We ran r²SCAN+rVV10 on an inhibitor layer of butylamine (bound by BuNH2 → C4H10N* + ½ H2) on pristine Cu(111) (surface cell area 1.48 nm², 0.7 molecules nm⁻²) and found that its ⟨d(N–Cu)⟩ for bonds to the surface is 1.98 Å, its mean Bader (QTAIM) charge of a molecule's largest adsorbed fragment is -0.43 e and its shift in the slab cell's dipole moment on inhibitor coverage, relative to the uninhibited surface (positive end towards vacuum counted as positive) is 0.42 e Å.